{"formula": "fluorite-type In2Pt", "case": "(111) face, 14.7 Å thick film", "xc": "GGA-PBE", "electron work function [eV]": 4.07}
{"formula": "O3-NaTiO2", "sg": "R-3m", "case": "(11-20) surface, 4.5 Å film", "xc": "GGA-PBE", "electron work function [eV]": 2.10}
{"formula": "TaHfSi2", "sg": "R-3m, rhombohedral", "case": "(11-20) face, 7.3 Å thick film", "xc": "GGA-PBEsol", "electron work function [eV]": 4.49}
{"formula": "AuO2", "sg": "I41/amd, tetragonal", "case": "(001) face, 11.8 Å thick film", "xc": "GGA-PBEsol", "electron work function [eV]": 6.48}